Simulation summary

Calculations on the gas-phase allyl/hydride exchange between CpMo(CO)2(C3H5) and SiH$_{2}$Cl$_{2}$, forming CpMo(CO)2H and SiHCl$_{2}$CH$_{2}$CHCH$_{2}$ with ωB97X-D3(BJ) yield an internuclear separation of the reacting Mo–C bond in the first reactant of 2.20 angstrom, a Mayer bond order of the reacting Mo-C bond in the first reactant of 1.98, a Mo partial charge in the first reactant (Hirshfeld scheme) of 0.38 e, a length of the reacting Si–H bond in the second reactant of 1.47 angstrom, a Si–H Mayer bond order in the second reactant (reacting bond) of 0.94 and a Hirshfeld charge of the silicon atom in the second reactant of 0.35 e. With LAK on r2SCAN geometries, we obtain for silicon (space group Fd-3m) with a substitutional cadmium concentration of 1.5×10²¹ atoms/cm³ (3.12 at.%) (periodic dopants in the neutral charge state, lattice vectors of the r2SCAN-relaxed undoped host, spin-orbit effects omitted) (remark: not checked against measurements; its carriers are neither clearly free nor bound; the valence band edge is ill-defined) a change in energy with doping of the lowest level arising from valence band edge splitting of -0.619 eV, a spectral weight w of the lowest-lying state split from the VB edge of 35 %, an E$_{v}$(doped) − E$_{v}$(undoped) for the second-lowest sublevel of the split edge of 0.644 eV and a second-lowest-sublevel spectral weight of the split valence band edge E$_{v}$ of 60 %.